DFT results

A C atom (in C8H20HfO4; bonded to 2 H, O and C; C-O 1.45 Å, C-C 1.51 Å) of reacted Hf(OEt)4 (split into C6H15HfO3 (on O) and C2H5O (on Si)) on a-SiO2 (4.1 OH/nm²) (at a coverage of 0.34/nm²) was studied in r2SCAN+rVV10 (remark: one small patch, and a learned potential made the glass; the surface is metastable, as it has a lower form; other products may be lower), where its carbon–hydrogen bond length equals 1.09 Å and its height h above the top non-H atom of the adsorbate-free slab equals 0.5 Å.